Simulation summary

compound	space group	system	method	electronic DOS in a window of about ±0.4 eV centered on the Fermi energy [states/eV per atom]
YSc2AlC	#123	neutral Y-site vacancy (V(Y)), 30-atom host supercell	HSE06	0.361